Crystal & Space group & System & Method & Remark & Result \\
\hline
ZnAu$_2$Ni & - & (110) thin film, thickness ~8 Å, Pd replacing the outermost Au atoms & DFT (r2SCAN) & doubtful & density of states within about 0.2 eV of the Fermi level 0.551 states/eV per atom \\
TiRhPdCu & Pmmm & Zr substituting for Ti, 1 in 8 & hybrid DFT (HSE06) & - & substitution energy -0.3 eV \\
Sr3CoPtO6 & R-3c & In substituting for Co, 1 in 4 & DFT (r2SCAN) & - & net spin moment of the cell 8 μB; largest spin moment on one atom 2.433 μB \\
AlIn$_5$N$_4$As$_2$ & #156 & neutral N vacancy (site 1 of 4), 36-atom simulation cell & r²SCAN+D4 & - & density of states within about 0.4 eV of the Fermi level 0.190 states/eV per atom \\
(101) Fe$_4$RuZr$_5$ surface & #123 & 6.2 Å thick layer & PET-OMat-S (machine-learned potential) & - & surface energy 2.2 J/m2 \\
Ir6Zn5Ge & Cmmm & - & DFT (LDA) & - & theoretical band gap 0.0 eV \\
Bi$_4$GaIn$_3$ & #215 & Zn substitutional on Ga, 1 in every 4 substituted & hybrid DFT (HSE06) & - & substitution energy 0.0 eV \\
AlGa$_2$N$_3$ & #115 & neutral Ga vacancy (site 3 of 3), 48-atom supercell, elemental reference states & DFT (r2SCAN) & - & formation energy 7.3 eV \\